| formula | space group | case | theory | remark | a_iso(¹¹⁹Sn) [MHz] | ¹¹⁹Sn dipolar hyperfine coupling T (A∥ = a_iso + 2T) [MHz] |
|---|---|---|---|---|---|---|
| rutile SnO2 | P42/mnm | Co on Sn's site, charge -1, spin 2, about D2h symmetry, nucleus: Sn with 6 O at 2.04 to 2.09 Å, 3.15 Å from the atom with the most spin, mean of 2 alike | PBEsol on HSE06 geometries | the isotropic part lacks core polarization | 70.6 | 0.69 |